{"formula": "the reaction Cu(hfac)(vtms)* → Cu(vtms)* + hfac* on Al/Cu-terminated θ-CuAl2(101)", "case": "hfac: hexafluoroacetylacetonate, vtms: vinyltrimethylsilane, SiC5H12", "xc": "harmonic transition-state theory on r²SCAN+rVV10//rev-vdW-DF2", "remark": "the same calculation in rev-vdW-DF2 missed its lab check on barriers", "200 °C forward rate constant, log10(k/s⁻¹)": 11.2, "300 °C forward rate constant, log10(k/s⁻¹)": 11.5, "400 °C forward rate constant, log10(k/s⁻¹)": 11.7, "log10 of the reactive sticking coefficient at 300 °C": 0.0}
{"formula": "the reaction Co(CH2CHCH2)(CO)3* → Co(CO)3* + CH2CHCH2* on Si-terminated CoSi2(111) precovered with 2.7 N(CH3)2 per nm²", "case": "1.49 nm² cell", "xc": "harmonic transition-state theory on rev-vdW-DF2", "remark": "this method missed its lab check on clean surfaces' barriers; the path may rise further; a lower path may have been missed; only an estimate, as no saddle converged; may be too fast, as any rise to the separated fragments isn't counted", "200 °C forward rate constant, log10(k/s⁻¹)": 2.7, "300 °C forward rate constant, log10(k/s⁻¹)": 4.5, "400 °C forward rate constant, log10(k/s⁻¹)": 5.7, "log10(reaction probability per collision from the gas) at 300 °C, site blocking by the layer ignored": -7.1}